DFT results

r2SCAN molecular dynamics gives the recoil ejection of SiF from the surface of H-capped Si(110) (one H per first-layer Si) functionalized with 2.4 F per nm² by displacement of H (SiF with 3 Si-Si bonds to the surface given 10.07 eV of translational energy straight out along the normal, its Si starting 1.31 Å under the highest atom, single run in a 1.25 nm² cell at 0 K) a magnetization integrated over the atomic spheres of the SiF at 8.34 fs of 0.00 μ_B, a magnetization integrated over the atomic spheres of the SiF at 17.09 fs of 0.00 μ_B, a magnetization integrated over the atomic spheres of the SiF at 27.59 fs of 0.00 μ_B, a magnetization integrated over the atomic spheres of the SiF at 39.59 fs of 0.15 μ_B, a magnetization integrated over the atomic spheres of the SiF at 53.09 fs of 0.08 μ_B and a magnetization integrated over the atomic spheres of the SiF at 71.09 fs of 0.08 μ_B.